First-principles data

* gold silver telluride AuAgTe4 (No. 13), +0.75% uniaxial strain along [010]: GGA-PBEsol E_strained − E_unstrained 0.136 meV per atom, uniaxial tensile stress (negative in compression) 0.226 GPa